Calculated properties

amorphous In-Ga-Zn oxide (In:Ga:Zn = 1:3:6), Zn atom (bonded to 4 O; 2.78 Å from the defect) (the higher in coupling of 2 such) at interstitial H (charge +1; as a hydroxyl; nearest metals Zn at 2.5 Å, In at 2.5 Å, Zn at 2.8 Å, In at 2.8 Å and Zn at 2.8 Å); LAK on r2SCAN geometries (remark: such values missed their lab check; a learned potential made the glass); ⁶⁷Zn quadrupole coupling C_Q (eQV_zz/h) 39.3 MHz
aqueous conversion of [Mn(HO2)3(H2O)3]⁻ (distorted octahedral, sextet, ligand bound by 2 O and 1 OH, protonated at O ×2 and coordinated O) to [Mn(HO2)2(H2O2)(OH)(H2O)]⁻ (trigonal bipyramidal, sextet, ligand bound by 2 O and 1 OH, protonated at O ×3 and coordinated O), balanced by liquid water; ligand, in any protonation state: peroxide; r2SCAN-D4/SMD//B3LYP-D4 with no outer waters (remark: not checked against measurements); standard Gibbs energy change (ΔG°, 25 °C) -8.3 kJ mol⁻¹